Computed values

* monoclinic ZrO2 (P21/c), Se on O's site, on the O site with 3 Zr neighbours at a mean 2.09 Å, net spin 1 μB at charge +3 and 0 μB at charge +2: DFT-r2SCAN (remark: it has rearranged away from the named sites; one charge is never the lowest (negative U); the host also self-traps holes; such energies were too low in their lab check) E_abs for hole photoemission to the valence band from q = +3 (vertical) 1.64 eV
* beta-Ga2O3 (C2/m), Sb on Ga's site, on the Ga site with 6 O neighbours at a mean 2.00 Å, net spin 0 μB at charge +2 and 1 μB at charge +1: DFT-HSE06 (remark: one charge is never the lowest (negative U); such energies were too low in their lab check) vertical photoionization energy for electron emission from charge state +1 1.82 eV
* anatase TiO2, Mn replacing Ti (Mn_Ti), net spin 2 μB at charge +1 and 3 μB at charge 0: DFT-HSE06 (remark: the same atoms are lower as another defect; the spin is unsure; may be a broken-symmetry spin state; the host also self-traps holes; such energies were too low in their lab check) E_abs for hole photoemission to the valence band from q = +1 (vertical) 2.07 eV
* baddeleyite-type HfO2, defect pair of an O vacancy and a H interstitial (V_O–H_i), on the O site with 4 Hf neighbours at a mean 2.20 Å, net spin 0 μB at charge -1 and 1 μB at charge -2: DFT-r2SCAN (remark: such energies were too low in their lab check) vertical photoionization energy for electron emission from charge state -2 0.71 eV
* HfZrO4 (Pc), Ta on Hf's site, net spin 1 μB at charge 0 and 2 μB at charge -1: HISS (remark: such values missed their lab check) vertical photoionization energy for electron emission from charge state -1 1.69 eV